DFT results

We ran WC on the lithium strontium nitride Li4SrN2 [I41/amd] and found that its enthalpy of formation is -0.65 eV per atom.